DFT results

We ran r2SCAN on HSE06 geometries on a Ca_{Y}-Zr_{Y} pair in cubic yttria (charge +1, spin 1/2, on the Y site with 6 O at a mean 2.28 Å and the Y site with 6 O at a mean 2.28 Å, about C1 symmetry, nucleus: O with 4 Y at 2.22 to 2.37 Å, 2.98 Å from the atom with the most spin) (remark: in a test radical the isotropic part was over 25% off the all-electron value) and found that its isotropic ¹⁷O hyperfine constant A_iso is -10.6 MHz and its ¹⁷O dipolar hyperfine coupling T (A∥ = a_iso + 2T) is -11.1 MHz.

We ran DFT-PBEsol on a 5-atom Mn cluster on monolayer 1T-PtSe2 (lowest form found, unreacted with the surface) (remark: the same calculation in r2SCAN+rVV10 missed its lab check; rests on an intact structure that is metastable against reacting with the surface; a lower structure may have been missed; the flat form isn't level) and found that its binding energy per atom relative to free atoms (positive = bound) is 2.56 eV.

When the band of the N-C stretch of C bonded to two C and N (mixed with the C-C stretch of CH bonded to two C; one mode per cell) at the reacting site after the step aniline → NHPh* + H* (aniline dissociates at a bond to H) on bare Cu(111) (0.9 nm² cell) is calculated with r2SCAN+rVV10 (remark: the product may have lower forms), the average length of the stretching bonds is 1.404 Å, the bond-projected interatomic force constant in Cartesian coordinates is 23.3 eV/Å² and the band composition (share of the assigned motion) is 51 %.

We ran ωB97M-V/C-PCM//B3LYP-D4 on the aqueous cleavage of the Si-N bond of SiF3-NHSiH3 (a cluster model of silicon nitride) by water (2 further explicit waters, in pure water, an alternative to the lowest path found, associative path) (remark: this method missed its lab check; rough, as a constrained structure stands in for a saddle; ωB97M-V's Si-N barriers are far below those from measured etch rates) and found that its Gibbs free energy barrier at 25 °C (largest rise from the reactants or any preceding minimum) is 51.5 kJ/mol.

When Cl on O's site in amorphous In-Zn oxide (In:Zn = 1:1) (at an O site originally bonded to Zn at 1.93 Å, In at 2.11 Å, In at 2.13 Å, In at 2.62 Å) is calculated with HSE06 (relaxed in HSE06) (remark: a learned potential made the glass; not checked against measurements; one site in one model; includes a lasting rearrangement of the glass), the Fermi level, counted upwards from the conduction band minimum, at which the ion takes two electrons and parts into a neutral O vacancy and a distant ion (charge +1) is 0.92 eV.

When the band of the torsion of OH bonded to Ge (the higher in wavenumber of 2 such; one mode per cell) at the reacting site after the step O-H* + SiMe3(NMe2) → O-SiMe3* + HNMe2 on 2×1-reconstructed (100) face of germanium with each row consisting of identically oriented OH–Ge–Ge–H dimers (cell area 1.3 nm²) is calculated with r2SCAN+rVV10 (remark: not checked against measurements; the product may have lower forms), the infrared intensity per cell for polarization perpendicular to the surface is 1.9 km/mol.

When a C atom (bonded to H, N and C, and to Zr of the surface) of intact adsorbed pyrrole on hydroxylated monoclinic ZrO2(-111) surface (4.5 bridging OH/nm²) (adsorbed at an areal density of 0.75/nm²) is calculated with r2SCAN+rVV10, the carbon–hydrogen bond length is 1.08 Å, the carbon–nitrogen bond length is 1.37 Å, the C-C bond distance is 1.39 Å, the C–Zr(surf) bond length is 2.88 Å and the height h above the top non-H atom of the adsorbate-free slab is 1.2 Å.

We ran r2SCAN+rVV10 on the ligand transfer F* + B(CH3)3 → CH3* + BF(CH3)2, which hands CH3 to a top Al atom (originally bonded to 5 F) on fivefold-coordinated site on the α-AlF3 (01-12) surface (1.92 nm² surface cell) and found that its equilibrium length of the newly formed C-Al bond in the optimized product structure is 1.96 Å.

When the reaction of adsorbed Rh(CH2CHCH2)3 with adsorbed O to give adsorbed Rh(CH2CHCH2)2(CH2CHCH) and adsorbed OH on Rh(211) pre-covered with 7.9 O atoms per nm² (surface cell area 1.78 nm²) is calculated with harmonic transition-state theory on r2SCAN+rVV10//rev-vdW-DF2 (remark: the same calculation in rev-vdW-DF2 missed its lab check on clean surfaces' barriers; the layer rearranges into a higher form than its reference, and a lower one may exist; the barrier may be far too high, as the path may not begin at the reactant's lowest pose; the slab's lower magnetic state isn't used; may be too fast, as any rise to the separated fragments isn't counted), the lg(k_f/s⁻¹) at 200 °C, site-normalised, unit coverages is -1.0, the lg(k_f/s⁻¹) at 300 °C, site-normalised, unit coverages is 1.5 and the lg(k_f/s⁻¹) at 400 °C, site-normalised, unit coverages is 3.2.

We ran DFT (r2SCAN) on Si_Al substitutional defect at a 90° Shockley partial with As core in aluminum arsenide (AlAs) in F-43m (Burgers vector 1/6⟨112⟩, line along ⟨110⟩, glide plane (111), core structure: glide set, with the double-period reconstruction, one defect per 16.1 Å of line) (remark: this method missed its lab check in Si; includes the potential of a charged line, which depends on the cell) and found that its binding energy to the dislocation (positive = attractive) at a Fermi level 0.78 eV above the VBM is 0.02 eV and its binding energy to the dislocation (positive = attractive) at a Fermi level 1.18 eV above the VBM is 1.51 eV.

We ran r2SCAN on HSE06 geometries on a F_{O}-Ti_{Ga} pair in beta-gallium(III) oxide (charge +1, spin 1/2, on the O site with 3 Ga at a mean 1.91 Å and the Ga site with 6 O at a mean 2.00 Å, about C1 symmetry, nucleus: Ga with 4 O at 1.83 to 1.86 Å, 3.34 Å from the atom with the most spin) (remark: rough, as it's sensitive to the k-mesh; the isotropic part lacks core polarization; in a test radical the isotropic part was over 25% off the all-electron value) and found that its Fermi contact term for ⁶⁹Ga is 45.5 MHz and its anisotropic part (A∥ − a_iso)/2 of the ⁶⁹Ga hyperfine interaction is 1.42 MHz.

When an O atom (bonded to 4 Hf at 2.15 to 2.27 Å; 2.5 Å from the defect's centre; 1.3 Å into the amorphous HfO2 from the SiO2/HfO2 interface nearest the channel's upper face) at an O vacancy (charge 0; 1.0 Å into the amorphous SiO2 from the SiO2/HfO2 interface nearest the channel's upper face) in a stack of HfO2/SiO2 bilayer on (110) silicon is calculated with r2SCAN ΔSCF on HSE06 geometries (remark: atoms' shifts narrowly missed their lab check; one small model of the interface), the E_B(O 1s, with defect) − E_B(O 1s, same atom without defect) is 0.06 eV.

When the reaction Ru(C2H5)Cp(CO)2* → Ru(cyclo[CCHCHCHCH])(C2H5)(CO)2* + H* on Ru(10-15) precovered with 8.9 CO per nm² (surface cell area 1.69 nm²) is calculated with RPBE//rev-vdW-DF2 (remark: the barrier may be far too high, as the path may not begin at the reactant's lowest pose; any barrier to entering the layer is left out), the apparent activation barrier, referenced to the gas-phase reactant is 3.24 eV.

We ran HISS on interstitial H in a non-crystalline In-Si-Zn mixed oxide (In:Si:Zn = 3:1:2 by moles of metal) (remark: a learned potential made the glass; not checked against measurements; some of its traps are shallow in r2SCAN, and may ionise in a larger cell) and found that its standard deviation across sites of the energy of a hydroxyl next to two trapped electrons relative to the hydride in charge state -1 is 0.44 eV.

We ran r2SCAN+rVV10 on a metal-ferroelectric-metal stack of (111)-oriented Pca2_1 HfO2 and Ni(111) electrodes at zero bias (6 cation planes thick, fcc Ni strained to fit the film, abrupt single-domain model, P relative to cubic fluorite, planes numbered from the interface P points away from) (remark: not checked against measurements) and found that its layer-resolved density of states at E_F for cation layer 1 is 0.043 per eV per cation, its layer-resolved density of states at E_F for cation layer 2 is 0.0024 per eV per cation, its layer-resolved density of states at E_F for cation layer 3 is 0.00016 per eV per cation, its layer-resolved density of states at E_F for cation layer 4 is 0.00022 per eV per cation, its layer-resolved density of states at E_F for cation layer 5 is 0.0040 per eV per cation and its layer-resolved density of states at E_F for cation layer 6 is 0.076 per eV per cation.

When an O atom (bonded to 2 In and 1 Ga; 3.80 Å from the defect) at interstitial H (charge -1; as a hydroxyl; nearest metals Zn at 2.4 Å, Ga at 2.5 Å, Ga at 2.5 Å, Ga at 2.6 Å and Zn at 3.3 Å) in amorphous mixed oxide of indium, gallium and zinc in the atomic proportions 2:1:3 is calculated with LAK on r2SCAN geometries (remark: such values missed their lab check; a learned potential made the glass; metals trap two of the electrons, and in HSE06 such forms are almost never as stable as charge +1; includes a lasting rearrangement of the glass), the electric quadrupole coupling constant C_Q of the O-17 nucleus is 4.80 MHz.

When the O_{i} defect in rhenium (Re) in P63/mmc (lowest-energy site, O coordinated by 4 Re, relative to gas-phase O2) is calculated with DFT (r2SCAN) (remark: this method missed its lab check on heats of solution), the heat of solution without zero-point correction is 0.02 eV and the solution energy E_sol including zero-point energy is 0.10 eV.

We ran r2SCAN on HSE06 geometries on the Mn_{Ga} defect in IGZO (InGaZnO4) in P2/m (Ga and Zn ordered in rows, charge -1, spin 5/2, about Cs symmetry, nucleus: Ga with 5 O at 1.84 to 2.22 Å, 3.33 Å from the atom with the most spin, mean of 2 alike) (remark: the isotropic part lacks core polarization; in a test radical the isotropic part was over 25% off the all-electron value) and found that its Fermi contact term for ⁶⁹Ga is 12.8 MHz and its anisotropic part (A∥ − a_iso)/2 of the ⁶⁹Ga hyperfine interaction is 0.50 MHz.

We ran r2SCAN + one-dimensional multiphonon theory with HSE06 coupling on the Au_{Hf} defect in ordered Hf0.5Zr0.5O2 in Pc (net magnetization 1 μB (q = -4), 0 μB (q = -5), metastable geometry for q = -4) (remark: one charge is never the lowest (negative U); it has rearranged away from the named sites; an unsure charge correction; the host also self-traps holes; other routes probably dominate; such values missed their lab check badly, and real capture can be far faster) and found that its σ_p (direct multiphonon, 300 K, q = -5) is 1.1e-24 cm².

We ran rev-vdW-DF2 on SiH3SiH2SiH2 adsorbed on Ru/Si-terminated CsCl-type RuSi(110) precovered with 12.3 O per nm² (surface cell area 0.97 nm²) (remark: this method missed its lab check on clean surfaces; the surface itself rearranges; the layer rearranges into a lower form than its reference; the search may have missed a lower arrangement of the layer; may include a further rebuilding of the surface) and found that its formation energy ΔE_f with respect to gaseous SiH4 and H2 is -0.22 eV.

When a shorted metal-ferroelectric-metal structure of Pca2_1 ZrO2(001) with Al(110) as top and bottom electrodes (8 cation planes thick, fcc Al strained to fit the film, abrupt single-domain model, polarization counted from cubic fluorite, polarized from bottom to top, with one O moved from the film's outermost layer into the electrode at the top interface, one per 80 Å², neutral cell) is calculated with r2SCAN+rVV10 (remark: not checked against measurements; the electrode is strained by up to 6.5%; an electrode reconstructed), the distance of the closest zirconium atom from the vacancy site in the optimised geometry is 1.85 Å, the distance of the closest oxygen atom from the vacancy site in the optimised geometry is 2.48 Å, the distance of the closest aluminum atom from the vacancy site in the optimised geometry is 1.65 Å, the distance from the moved O to the nearest O (after relaxation) is 2.67 Å and the distance from the moved O to the nearest Al after relaxation is 1.76 Å.

When the band of the O-H stretch of weakly hydrogen-bonded OH bonded to three La (the higher in wavenumber of 2 such; one mode per cell) at the reacting site before the step O-H* + O-HfCl3* → (O)2HfCl2* + HCl (earlier: HfCl4 binds at O-H and loses Cl as HCl) on hydroxylated hexagonal La2O3(0001) surface with 10.0 OH/nm² (cell area 1.2 nm²) is calculated with r2SCAN+rVV10 (remark: such values missed their lab check in r2SCAN+rVV10; one of several forms of this termination; rough for a hydrogen-bonded group), the ν_anh (Morse estimate) is 3564 cm^-1.

When LaCu2Si2 (lanthanum copper silicide) in I4/mmm ((111)-oriented single crystal, current in the (111) plane at 90° to [1-10], completely diffuse boundary scattering at the surfaces) is calculated with r2SCAN + a Boltzmann size-effect model (remark: not checked against measurements; its bulk resistivity comes from a calculation that missed its lab check), the square-wire resistivity at 295 K and 5 nm linewidth is 37.4 μΩ cm, the square-wire resistivity at 295 K and 10 nm linewidth is 24.9 μΩ cm and the square-wire resistivity at 295 K and 20 nm linewidth is 18.4 μΩ cm.

We ran RPBE//r2SCAN+rVV10 on the etch step (*Si)2(*SiBr)SiBr + Cl(g) → (*Si)2SiBrCl + *SiBr• (Cl• breaking the Si-Si dimer bond) on silicon (100)-(2×1) with a single bromine on each dimer atom (1.18 nm² surface cell) (remark: not checked against measurements; without the halogen atom's spin-orbit coupling) and found that its binding energy of the reactant on the surface before reaction (negative if bound) is -0.29 eV, its reaction energy ΔE_r from the isolated reactants to the product is -0.25 eV and its ΔE_rxn (separated reactants → product, most favourable site found) is -0.43 eV.